Within transition-state theory on rev-vdW-DF2//r2SCAN+rVV10 (no better than guessing on published processes), the initial uptake of tetrakis(ethylmethylamido)hafnium after the inhibitor butanal (100 Pa; a full layer wherever it stays) on bare W(110) as against amorphous SiO<sub>2</sub> with 4.1 × 10¹⁴ OH/cm² (precursor at 10 Pa) (remark: this method missed its lab check on sticking probabilities; first steps on ideal surfaces, not a film's selectivity; one patch of a glass that a learned potential made; the slab has a lower form; this approach missed its lab check on selectivity; uptake on SiO2 may be too high; uptake on W(110) may be too high) is found to have a log10 of the uptake rate on W(110) over that on SiO2 (150 °C) of -27.9, a log10 of the uptake rate on W(110) over that on SiO2 (250 °C) of -24.7 and a log10 of the uptake rate on W(110) over that on SiO2 (350 °C) of -22.5.
Within RPBE on rescaled r2SCAN geometries, the V_Al–O complex in Al<sub>3</sub>Ru<sub>2</sub> (I4/mmm, tetragonal) (the lowest of the inequivalent Al sites, O next to 4 Al and 1 Ru, one Ru atom moved from its own site to a site of Al, including the vacancy's formation, O taken from O2 gas, removed Al referred to the pure element) (remark: not checked against measurements) is found to have a solution energy (without zero-point energy) of 1.05 eV and a solution energy (with zero-point energy from r2SCAN) of 1.08 eV.
An H atom (neighbours Ga at 1.65 Å (which has 3 O), Zn at 1.88 Å (3 O), Zn at 2.14 Å (3 O); nearest O at 2.78 and 2.82 Å) at an O vacancy holding one H (charge +1; as H on metal; the missing O was bonded to 1 Ga and 3 Zn; nearest metals Ga at 1.7 Å, Zn at 2.0 Å, Zn at 2.3 Å, Zn at 2.6 Å and Ga at 3.8 Å) in amorphous InGaZnO4 of low density (4.75 g/cm³) was studied in LAK on r2SCAN geometries (remark: such values missed their lab check, which had only other elements; a learned potential made the glass), where its quadrupole coupling C_Q of ²H equals 0.059 MHz and its field-gradient asymmetry η equals 0.51.
the reaction Al(CH<sub>3</sub>)<sub>3</sub>Cl* + NiCl* → Al(CH<sub>3</sub>)<sub>2</sub>Cl* + Ni(CH<sub>3</sub>)Cl* on the Al/Ni-terminated NiAl(110) surface was studied in RPBE//rev-vdW-DF2 (remark: this method puts whole depositions too far uphill), where its reaction energy (each species adsorbed separately) equals -0.67 eV.
Within scalar-relativistic Hartree-Fock, an isolated system of one neutral scandium atom and one neutral titanium atom (lowest electronic state found, relative to the separate atoms) (remark: not checked against measurements) is found to have an interaction energy (1.8 Å apart) of 5.303 eV and an interaction energy (2 Å apart) of 3.367 eV.
Within PBE0-D3(BJ)//ωB97X-D3(BJ), the dissociative (e,2e) reaction of gas-phase SnH<sub>2</sub>I<sub>2</sub> leading to neutral SnH<sub>2</sub>I and the I⁺ ion (remark: not checked against measurements) is found to have a thermochemical threshold energy at 0 K of 13.02 eV.
polar orthorhombic (Pca21) Hf0.5Zr0.5O2 (stress-free, one quasi-random Hf16Zr16O64 cell, lowest unconstrained path found for polarization reversal in 32 formula units) was studied in r2SCAN (remark: not checked against measurements), where its switching barrier equals 61.4 meV per formula unit.
InSe monolayer, free-standing, with one top-side Se point vacancy and one Ru atom (at its deepest site) was studied in r2SCAN+rVV10, where its height above the sheet's mid-plane equals -0.01 Å, its Bader charge of Ru equals -0.68 e, its Hirshfeld moment of Ru equals 0.00 μB, its net spin moment equals 0 μB, its shortest Ru-In distance equals 2.59 Å and its shortest Ru-Se distance equals 2.74 Å.
Within HSE06 ΔSCF on r2SCAN+rVV10 geometries, an O atom (in C5MoO5; bonded to C; O-C 1.15 Å; one of 3 alike) of reacted Mo(CO)6 (split into C5MoO5 (on Si) and CO (on Si)) on bare Si(100) in the p(2×2) buckled-dimer reconstruction (coverage 0.85 per nm²) (remark: its lab check passed, but had no case like this; other products may be lower) is found to have a core-level O 1s binding energy (from the vacuum level of the adsorbate-free surface, calibrated to one measured line) of 538.37 eV.
Within a collision-limit estimate on PBE0-D3(BJ) with Lindemann falloff, the gas-phase reaction SiBr3I → SiBr3 + I (remark: not checked against measurements) is found to have a log10 of an upper bound on the rate constant in s⁻¹ (300 °C, in 100 Pa of N2) of -9.8.
dissociative electron attachment to gas-phase WO<sub>2</sub>F<sub>2</sub> yielding WOF<sub>2</sub>⁻ + O was studied in B2GP-PLYP-D3(BJ)//ωB97X-D3(BJ) (remark: not checked against measurements), where its thermochemical threshold energy at 0 K equals 5.75 eV.
Within r2SCAN, an O atom (bonded to 3 In and 1 Ga; 3.39 Å from the defect) at interstitial H (charge -1; as a hydroxyl; nearest metals Ga at 2.5 Å, In at 2.6 Å, Ga at 2.8 Å, In at 3.2 Å and In at 3.3 Å) in amorphous In-Ga oxide (In:Ga = 1:1) (remark: not checked against measurements; a learned potential made the glass; metals trap two of the electrons, and in HSE06 such forms are almost never as stable as charge +1; without the cell's charged background, about 0.2 eV higher per unit of positive charge; with the core hole its sign may differ) is found to have an initial-state O 1s binding-energy shift (relative to its element's mean in the defect-free film) of -0.08 eV and an initial-state O 1s binding-energy shift (relative to the same atom without the defect) of -0.18 eV.